| Compound | Symmetry | System | Functional | Remark | Result |
|---|---|---|---|---|---|
| Si/Ti-terminated TiSi(210) with one Ti atom 0.8 Å below the surface replaced by O | - | axes b < c < a, O relaxes off the site | r2SCAN+rVV10 on rescaled rev-vdW-DF2 geometries | the same calculation in rev-vdW-DF2 missed its lab check on pure metals; metastable, as the impurity lies over 1 eV lower away from the site | E_sub (O from H₂O(g) − H₂(g), Ti to Ti(s)) 2.52 eV; E_segr from a like site at 5.1 Å depth to this site (negative if exothermic) -1.02 eV |
| substitutional Ni on the Al site of the Σ9(221)[11̄0] symmetric tilt grain boundary in CsCl-type NiAl | - | 4.06 solute atoms per nm² | DFT (r2SCAN) | a lower structure may exist | smallest distance between two Ni atoms 2.34 angstrom; min. Ni-Al interatomic distance, d_min 2.39 angstrom; net Bader charge of the Ni solute atom -0.60 e; Δδn (normal expansion, relative to clean GB) -0.14 angstrom |
| Al/Sc-terminated Al₃Sc(111) with one Sc atom 0.2 Å below the surface replaced by Pd | - | - | BEEF-vdW on rescaled rev-vdW-DF2 geometries | the same calculation in rev-vdW-DF2 missed its lab check on pure metals | substitution energy of Pd for Sc relative to bulk Pd and bulk Sc 0.50 eV; E_segr from a like site at 4.9 Å depth to this site (negative if exothermic) -0.74 eV |
| aqueous conversion of [FeF2(OH)(H2O)]⁻ (distorted tetrahedral, quintet) to [FeF2(OH)]⁻ (trigonal planar, quintet) | - | balanced by liquid water | ωB97M-V/SMD//B3LYP-D4 with no outer waters | not checked against measurements | ΔG°(25 °C) -8.3 kJ mol⁻¹ |
| 4H-silicon carbide | P6₃mc | Zn_Si, 4H polytype, charge +1, spin 3/2, on the hexagonal site of Si, about C3v symmetry, nucleus: Zn with 4 C at 2.06 to 2.08 Å, part of the defect, 2.06 Å from the atom with the most spin | PBEsol on HSE06 geometries | - | CQ(⁶⁷Zn) -0.43 MHz; integrated spin magnetization in the atom's Voronoi volume 0.195 electrons |
| GaN(0001̄):H | - | reaction Mg(C5H5)2(g) + H* → MgC5H5* + C5H6(g) (exchange with a surface group; the molecule's C atom bonds to the surface group's H atom, and the rest of the molecule stays on the surface) at a surface N atom, H on three top atoms in four, 1.05 nm² cell | HSE06-D3(BJ)//r2SCAN+rVV10 | not checked against measurements; includes a rearrangement after desorption | energy of desorption of the gaseous product -0.28 eV |
| the aqueous cleavage of the Si-Cl bond of SiCl(OH)2-Cl by OH⁻ | - | 3 further explicit waters, etchant at 1 mol/L, direct path with no adduct | DLPNO-CCSD(T)/CBS//B3LYP-D4 plus ωB97M-V/SMD solvation | this method missed its lab check | effective activation Gibbs energy at 25 °C (maximum rise above the lowest preceding minimum, reactants included) 51.4 kJ mol⁻¹; log10 of the pseudo-first-order Eyring rate constant per bond in s⁻¹ at 25 °C and 1 mol/L etchant 3.8 |
| bare RuAl (110) substrate | - | surface Ru atom (bonded to 6 Al and 4 Ru, and to 2 Cl of the adsorbate; 0.2 Å above the adsorbate-free surface's top heavy atom) beside reacted GeCl4 (split into ClGe (on Ru) and 3 × Cl (on Al and Ru)), coverage 1.00 per nm² | PBEsol ΔSCF on r2SCAN+rVV10 geometries | its lab check passed, but had no case like this; other products may be lower | ruthenium 3d5/2 core-electron binding energy shift (ΔCEBE) from the same level in the substrate 0.24 eV |
| W(CO)₆ on the hydroxylated (0001) face of alpha-phase Al₂O₃ bearing 15.3 bridging OH nm⁻² | - | coverage 0.73 per nm², intact | ωB97M-V//r2SCAN+rVV10 | not checked against measurements | ΔE_ads (negative means binding) -0.48 eV |
| free-standing HfO₂ slab (parent phase: antipolar orthorhombic Pbca, orientation: (001), cation layers: 2) | - | indexed on a 10.0 × 5.2 × 5.0 Å cell, bare | PBEsol on r2SCAN+rVV10 geometries | not checked against measurements; the film left that phase as it relaxed, and what it became depends on the search | surface excess energy per unit area relative to the parent crystal, averaged over both sides 1.408 J m-2; relative energy with the bulk monoclinic (P21/c) phase set to zero 1185.5 meV per cation; vacuum-level difference ΔE_vac between the two sides (absolute value) 0.00 eV |
| bare TiN (100) substrate | - | I atom (bonded to Ti of the surface; one of 2 alike) of intact adsorbed SiH2I2, coverage 0.86 per nm² | r2SCAN+rVV10 | partly dissociated, with a bond stretched by over 18% | I–Ti(surf) bond length 2.85 angstrom; vertical distance above the highest heavy atom of the adsorbate-free surface 2.8 angstrom |
| gas-phase reaction Hacac → CH3C(O)CHCCH2 + H2O | - | Hacac: acetylacetone (enol) | ωB97M(2)//PBE0-D3(BJ) | not checked against measurements | reaction enthalpy at 298 K 172.2 kJ mol⁻¹ |
| gaseous AgCl(PMe3)⁺ | - | doublet, cation of: chloro(trimethylphosphine)silver | ωB97X-D3(BJ) | - | r(Ag-Cl) 2.312 angstrom; r(Ag-P) 2.401 angstrom; ∠Cl–Ag–P 87 deg |
| α-cristobalite SiO₂(101) surface with 4.9 single silanol groups per nm² | - | gain peak (mostly the symmetric C-H stretch of CH3 bonded to N) in the infrared difference spectrum (after less before, reacting groups only, field normal to the surface, 20 cm-1 line width) of the step O-H* + SiMe2(NMe2)2 → O-SiMe2(NMe2)* + HNMe2, 1.6 nm² cell | r2SCAN+rVV10 | such values missed their lab check in r2SCAN+rVV10; the product may have lower forms | harmonic frequency ω 2972 cm⁻¹ |
| amorphous InGaZnO₄ (a-InGaZnO₄) | - | Zn atom (bonded to 4 O and 1 H; to 4 O without the defect; 1.90 Å from the defect) at an O vacancy holding one H (charge -1; as H on metal; the missing O was bonded to 1 In and 3 Zn; nearest metals In at 1.4 Å, Zn at 2.2 Å, Zn at 2.4 Å, Zn at 3.0 Å and In at 3.2 Å) | HSE06 on r2SCAN geometries | such values missed their lab check; a learned potential made the glass; metals trap two of the electrons, and in HSE06 such forms are almost never as stable as charge +1; includes a lasting rearrangement of the glass | ⁶⁷Zn C_Q -12.4 MHz |
| phenol adsorbed on bare Cu(111) | - | coverage 1.14 per nm², intact | rev-vdW-DF2 | the same calculation in r2SCAN+rVV10 missed its lab check | ΔE_ads (negative means binding) -0.70 eV |
| TiF₄ adsorbed on the clean C54 TiSi₂(001) surface | - | coverage 0.64 per nm², intact | r2SCAN+rVV10 | the thin slab distorts; the surface is metastable, as it has a lower form | distortion energy of the surface on adsorption 0.39 eV; deformation energy of the adsorbate 2.81 eV; interaction energy of the deformed adsorbate and surface -5.95 eV; adsorption energy contribution from nonlocal vdW correlation -0.31 eV; change in zero-point vibrational energy on adsorption 0.00 eV; highest harmonic wavenumber of the adsorbate 688 cm⁻¹ |
| gas-phase reaction HfCl4 + cyclo[OSiH2OSiH2] → Hf(OSiH2OSiH2Cl)Cl3 | - | second reactant: a molecular model of a siloxane ring of two Si; surface modeled: silica | transition-state theory with Eckart tunneling on ωB97M-V//ωB97X-D3(BJ) | not checked against measurements; overstated, as the saddle lies below the reactants | base-10 logarithm of the high-pressure-limit probability of reaction per collision at 100 °C 0.0; base-10 logarithm of the high-pressure-limit probability of reaction per collision at 200 °C -0.1; base-10 logarithm of the high-pressure-limit probability of reaction per collision at 300 °C -0.5; base-10 logarithm of the high-pressure-limit probability of reaction per collision at 400 °C -1.0 |
| the gas-phase insertion TiF4 + SiH2 → Ti(SiH2F)F3 | - | - | PBE0-D3(BJ)//ωB97X-D3(BJ) | the same calculation in ωB97M-V missed its lab check on transition metals' reaction enthalpies | enthalpy of reaction at 298 K -160.3 kJ mol⁻¹ |
| anatase TiO2 with 1 Sc for Ti and 1 F for O in 16 formula units | - | lowest arrangement found, stress-free | DFT-PBEsol | the same calculation in r2SCAN+rVV10 missed its lab check; these methods wrongly put other TiO2 phases below rutile | ΔE vs. rutile -49.1 meV per formula unit |
| silicon | - | V_Si–Sb_Si center, charge -2, spin 1/2, about D3d symmetry, nucleus: Si with 4 Si at 2.35 to 2.36 Å, 3.92 Å from the atom with the most spin, mean of 12 alike | hybrid DFT (HSE06) | probably depends on the cell's size; sensitive to the k-mesh; rough, as it's sensitive to the k-mesh; the isotropic part lacks core polarization | Si-29 contact hyperfine constant -6.82 MHz; A_dip(²⁹Si) (A∥ = A_iso + 2A_dip) -0.42 MHz |
| gas-phase ion-pair formation e⁻ + Ru(dmbd)(CO) → Ru(dmbd)⁻ + CO⁺ + e⁻ | - | dmbd: 2,3-dimethylbutadiene | ωB97M-V//ωB97X-D3(BJ) | not checked against measurements | thermochemical reaction threshold ΔE(0 K) 16.04 eV |
| attack of HCl(aq) that breaks the Si–N bond of SiF₃-NHSiH₃ (a cluster representing silicon nitride) | - | 3 further explicit waters, etchant at 1 mol/L, its parts already together, associative path | DLPNO-CCSD(T)/CBS//B3LYP-D4 plus ωB97M-V/SMD solvation | this method missed its lab check; the change with temperature is unreliable; ωB97M-V's Si-N barriers are far below those from measured etch rates | log₁₀(k_TST/s⁻¹) per bond (80 °C, [preassociated etchant] = 1 M) 4.1 |
| amorphous 3:1:1 indium-gallium-zinc oxide | - | O atom (bonded to 3 In and 1 Ga; 3.40 Å from the defect) at an O vacancy holding one H (charge +1; as H on metal; the missing O was bonded to 2 In and 2 Zn; nearest metals Zn at 2.0 Å, In at 2.1 Å, In at 2.4 Å, Zn at 2.6 Å and Zn at 3.1 Å) | LAK on r2SCAN geometries | such values missed their lab check; a learned potential made the glass | electric quadrupole coupling constant C_Q of the O-17 nucleus -1.57 MHz |